compound & space group & system & expt. & functional & result \\
\hline
Ga2O3 & Pbcn & - & Ga2O3 (monoclinic, C2/m): formation enthalpy = -1089.1 kJ/mol (298 K) & r2SCAN & ΔE$_{f}$ -2.0 eV per atom \\
Sr3As2 & R-3c & no spin & Sr3As2 (phase not stated): formation enthalpy = -147.3 kcal/mol (298 K) & r2SCAN & ΔE$_{f}$ -1.3 eV per atom \\
Ba$_{2}$CeTi$_{3}$H$_{3}$O$_{6}$ & P6$_{3}$/mmc & - & - & r2SCAN & compression modulus 123 GPa \\
Fe$_{13}$Ni$_{3}$ & No. 38 & - & - & r2SCAN+DMFT at 600 K with a fixed double counting & magnetic-ion character at the poorer band edge in DMFT, set to 0 if gapless or if a wide band determines the gap 0.00 %; mean long-time local moment on iron in dynamical mean-field theory 1.87 μB \\